A surface Sr atom (bonded to 8 O; 1.6 Å below the surface's top heavy atom; one of 8 alike) of hydroxylated tetragonal SrTiO3(001), SrO-ended, with 3.3 OH that bridge two Sr and 3.3 lattice OH per nm² was studied in PBEsol ΔSCF on r2SCAN+rVV10 geometries (remark: its lab check passed, but had no case like this; the real surface's full reconstruction is left out; the surface is metastable, as it has a lower form; its calibration, in a metal, may not carry over), where its binding energy Eb of the strontium 3d5/2 level with respect to the vacuum level on a scale anchored to one measured peak equals 136.68 eV.
Within ωB97M-V//ωB97X-D3(BJ), dissociative ionization of gas-phase RuF2Cl by electron impact to give RuF2⁺ + Cl + 2e⁻ (remark: not checked against measurements) is found to have a thermochemical threshold Eth(0 K) of 12.72 eV.
The etch step (*Ge)(*GeH)2GeH + H2O(g) → (*GeH)2GeH(OH) + *GeH (H2O breaking the Ge-Ge back bond) on Ge(110):H (1 H per top Ge) (1.36 nm² supercell) was studied in r2SCAN+rVV10, where its zero-point contribution to the adsorption energy of the reactant equals 0.03 eV and its zero-point vibrational energy (ZPVE) contribution to the reaction energy from isolated reactants to product equals -0.03 eV.
The initial uptake of trimethylaluminium after the inhibitor acetic acid (100 Pa; a layer with a one-molecule gap in each cell wherever it stays) on bare Ru(0001) versus amorphous Al2O3 with 7.2 OH per nm² (precursor at 10 Pa) was studied in transition-state theory on r2SCAN+rVV10 (no better than guessing on published processes) (remark: this method missed its lab check on sticking probabilities; first steps on ideal surfaces, not a film's selectivity; one patch of a glass that a learned potential made; the slab has a lower form; this approach missed its lab check on selectivity; uptake on Al2O3 is rough; uptake on Ru(0001) is rough), where its log10 of the ratio of the uptake rate on Ru(0001) to that on Al2O3 at 250 °C equals 2.3 and its log10 of the ratio of the uptake rate on Ru(0001) to that on Al2O3 at 350 °C equals 2.2.